First-principles data

At the r2SCAN level, a Si dangling bond (backed by two O and one Si) with As in place of the Si near the interface of SiO2 on Si0.75Ge0.25(110) strained to Si (within non-crystalline SiO2, 1.4 Å from interface no. 1) (remark: one site in one model; not checked against measurements) shows a passivation reaction energy (negative if exothermic) exchanging atoms with grey As and Si (Fermi level at mid-gap of Si0.75Ge0.25) of 1.28 eV. At the HISS level, a Si dangling bond (backed by two Si and one O) with As in place of the Si near the interface of HfO2/SiO2 on Si(001) (bottom interface Si(001)/SiO2, no. 4, 0.5 Å on the Si side) (remark: one site in one model; not checked against measurements) shows a passivation reaction energy (negative if exothermic) exchanging atoms with grey As and Si (Fermi level at mid-gap of Si) of -0.11 eV.